Computed values

With SevenNet-0 (machine-learned potential), we obtain for Sr_Ca in CaNiH3 (space group Pm-3m) (1 in 8) a substitution energy of 0.53 eV.

With DFT (r2SCAN), we obtain for SnGeTe2 (110) (space group P4/mmm) (12.2 Å film) an ionization energy of 4.14 eV.

Calculations on B substituting for Si in zinc-blende SiGe (space group F-43m) (1 in 16) with DFT (r2SCAN) yield an a of 5.496 angstrom, a ⟨d⟩ from the doped site to its 4 NNs of 2.133 angstrom and a relative change in volume per atom of -2.580 %.

With DFT (PBEsol), we obtain for Cd3ZnSe4 (010) (space group Cm) (8.4 Å film) an ionization energy of 5.82 eV.

With DFT (PBEsol), we obtain for beta-germanium nitride (0001) (4.6 Å film) a conduction band minimum below the vacuum level of 5.75 eV.

Calculations on NaLiTaNbO6 (space group R3) with DFT (PBE) yield a calculated density of 5.682 g/cm^3, a mean nearest-neighbour distance of 1.983 angstrom, an a of 5.389 angstrom, a c of 13.94 angstrom, an average nearest-neighbor distance around Nb (CN = 3) of 1.902 angstrom and an average nearest-neighbor distance around Ta (CN = 3) of 1.916 angstrom.

With DFT (PBE), we obtain for corundum-type indium oxide (0001) (7.4 Å film) an ionization energy of 6.59 eV. Measurements on In2O3 (Ia-3) find an ionisation energy of 8.15 eV.

Calculations on InGa2As3 (010) (space group Imm2) (6.2 Å film) with DFT (PBEsol) yield a conduction band minimum below the vacuum level of 4.75 eV.